formula, space group, functional, result
Sr2VO(PO4)2, "Cc, no. 9", r2SCAN+U, elastic constant C11 204 GPa; elastic constant C12 58.9 GPa; elastic constant C13 77.6 GPa; elastic constant C22 236 GPa; elastic constant C23 64.7 GPa; elastic constant C33 134 GPa
MgCuP, "F-43m, no. 216", r2SCAN, elastic constant C11 144 GPa; elastic constant C12 57.9 GPa; elastic constant C44 42.9 GPa
Lu2Mo4O15, "P21/c, no. 14", r2SCAN, elastic constant C44 43.0 GPa; elastic constant C55 27.6 GPa; elastic constant C66 37.0 GPa; elastic constant C15 -11.8 GPa; elastic constant C25 -7.0 GPa; elastic constant C35 -5.0 GPa
Sc8Ga2Sn, "C2/m, no. 12", r2SCAN, elastic constant C44 44.1 GPa; elastic constant C55 23.7 GPa; elastic constant C66 54.4 GPa; elastic constant C15 -7.7 GPa; elastic constant C25 10.2 GPa; elastic constant C35 -11.2 GPa
Ag3Al5, "Cm, no. 8", r2SCAN, elastic constant C44 41.8 GPa; elastic constant C55 50.7 GPa; elastic constant C66 53.7 GPa; elastic constant C15 -6.1 GPa; elastic constant C25 -1.5 GPa; elastic constant C35 12.6 GPa
Pd6AlGe, "P4/mmm, no. 123", r2SCAN, elastic constant C11 216 GPa; elastic constant C12 164 GPa; elastic constant C13 160 GPa; elastic constant C33 217 GPa; elastic constant C44 76.5 GPa; elastic constant C66 80.4 GPa
Cu3GeSe2S2, Fmm2, r2SCAN, elastic constant C44 42.2 GPa; elastic constant C55 42.1 GPa; elastic constant C66 17.6 GPa
C30H20Cu4N2O16, "P-1, no. 2", r2SCAN+rVV10, elastic constant C44 41.5 GPa; elastic constant C55 5.0 GPa; elastic constant C66 5.8 GPa; elastic constant C14 1.4 GPa; elastic constant C15 -0.3 GPa; elastic constant C16 0.2 GPa